Computed values

Compound & Symmetry & System & Functional & V/N [A^3/atom] \\
\hline
Ga$_2$AlB$_3$N$_6$ & No. 156 & - & PBE+D3(BJ) & 12 \\
BaMgOS & No. 63 & - & r2SCAN & 20 \\
L10 AuAg & P4/mmm & +3% uniaxial strain along [100] & EAM (force field) & 17 \\
PbGeCTe & No. 156 & - & rev-vdW-DF2 & 22 \\
ordered Ca$_{0.5}$Sr$_{0.5}$F$_2$ & No. 129 & - & PBE+D3(BJ) & 16 \\
ordered Mg$_{0.25}$Zn$_{0.75}$O & No. 156 & - & r2SCAN & 12 \\
NbMnIrNi & Pmm2 & -1% uniaxial strain along [100] & PBEsol & 13 \\
SrPbTi2S6 & P4/mmm & at 2 GPa & PET-MAD-S 1.6 (machine-learned potential) & 21 \\